{"compound": "a-InGaZnO (In:Ga:Zn = 4:2:3)", "system": "O atom (bonded to 2 In, 1 Ga and 1 Zn; 3.15 Å from the defect) at interstitial H (charge -1; as a hydroxyl; nearest metals In at 2.6 Å, In at 2.7 Å, In at 3.0 Å, Zn at 3.0 Å and In at 3.2 Å)", "method": "LAK on r2SCAN geometries", "remark": "such values missed their lab check; a learned potential made the glass; metals trap two of the electrons, and in HSE06 such forms are almost never as stable as charge +1", "nuclear quadrupole coupling constant C_Q of ¹⁷O [MHz]": -2.39}